Calculated properties

According to r²SCAN ΔSCF on r²SCAN+rVV10 geometries, an F atom (bonded to C; one of 6 alike) of intact adsorbed hexafluoroacetylacetone (enol) on hydroxylated m-HfO2(-111) surface with terminal OH, bridging OH and H2O coverages of 2.3, 2.3 and 2.3 nm⁻² (adsorbed at a surface density of 0.76 × 10¹⁴ per cm²) (remark: its lab check passed, but had no case like this; at best metastable, as a reacted form is lower; a bond of the surface opens) has a core-level F 1s binding energy (from the vacuum level of the adsorbate-free surface, calibrated to one measured line) of 692.69 eV.